Computed values

Sc4ON (Imma) | r²SCAN | elastic constant C44 90.9 GPa | elastic constant C55 90.2 GPa | elastic constant C66 34.0 GPa
BiScMoO6 (P-31c) | r²SCAN | elastic constant C11 270 GPa | elastic constant C12 126 GPa | elastic constant C13 93.8 GPa | elastic constant C33 153 GPa | elastic constant C44 71.3 GPa | elastic constant C15 19.0 GPa
Y3Mg3Zn2Al (P-62m) | r²SCAN | elastic constant C11 86.4 GPa | elastic constant C12 30.7 GPa | elastic constant C13 53.6 GPa | elastic constant C33 78.5 GPa | elastic constant C44 54.3 GPa
CsCl-type MgRh | r²SCAN | elastic constant C11 196 GPa | elastic constant C12 94.8 GPa | elastic constant C44 79.1 GPa
C6H8Cl2N4S2 (P21/c) | r2SCAN+rVV10 | elastic constant C11 28.6 GPa | elastic constant C12 14.0 GPa | elastic constant C13 19.2 GPa | elastic constant C22 33.1 GPa | elastic constant C23 11.1 GPa | elastic constant C33 24.2 GPa
Y5Mg4Hf (P4/mmm) | r²SCAN | elastic constant C11 75.7 GPa | elastic constant C12 26.8 GPa | elastic constant C13 41.6 GPa | elastic constant C33 53.9 GPa | elastic constant C44 50.8 GPa | elastic constant C66 35.0 GPa
NbAu3 (P4/mmm) | r²SCAN | elastic constant C11 214 GPa | elastic constant C12 135 GPa | elastic constant C13 147 GPa | elastic constant C33 207 GPa | elastic constant C44 53.3 GPa | elastic constant C66 32.4 GPa
LaAsSe (P21/m) | r2SCAN+rVV10 | elastic constant C46 -0.2 GPa
RhSi4As4 (P1) | r²SCAN | elastic constant C24 8.2 GPa | elastic constant C25 4.8 GPa | elastic constant C26 9.9 GPa | elastic constant C34 2.0 GPa | elastic constant C35 -1.9 GPa | elastic constant C36 -6.9 GPa
BiAsO4 (P21/c) | r²SCAN | elastic constant C44 46.8 GPa | elastic constant C55 35.7 GPa | elastic constant C66 39.5 GPa | elastic constant C15 -1.5 GPa | elastic constant C25 -12.7 GPa | elastic constant C35 -11.1 GPa
nine-layer rhombohedral BaRuO3 | r²SCAN | elastic constant C11 194 GPa | elastic constant C12 72.4 GPa | elastic constant C13 65.9 GPa | elastic constant C33 238 GPa | elastic constant C44 35.0 GPa | elastic constant C14 0.6 GPa
C26H20N2O8 (P-1) | r2SCAN+rVV10 | elastic constant C45 1.7 GPa | elastic constant C46 4.9 GPa | elastic constant C56 -3.7 GPa